When 3R β-CuSCN is calculated with r2SCAN+rVV10 with independent particles and HSE06's gap, at long wavelengths, the Δn(ω→0) in the IPA is 0.628 and the static refractive index in the independent-particle approximation is 2.15.
We ran r2SCAN+U with independent particles and r2SCAN+U's gap, at long wavelengths on francisite-type YCu<sub>3</sub>O<sub>2</sub>(SeO<sub>3</sub>)<sub>2</sub>Cl and found that its Δn(ω→0) in the IPA is 0.066 and its static refractive index in the independent-particle approximation is 2.07.